DFT results

B2 CoGa; AM05; density of states within about 0.4 eV of the Fermi energy: 0.622 states/eV per atom
Hf6ZrCN6 (R3m); r2SCAN; density of states within about 0.4 eV of the Fermi energy: 0.278 states/eV per atom
T2-phase Ta₅B₂Ge, Al_B defect, doped with 25% aluminum; rev-vdW-DF2; density of states within about 0.4 eV of the Fermi energy: 0.403 states/eV per atom
SnGe5 (Pmm2), P substituting for Ge (site 4 of 7), 1 in 20; r2SCAN; density of states within about 0.4 eV of the Fermi energy: 0.157 states/eV per atom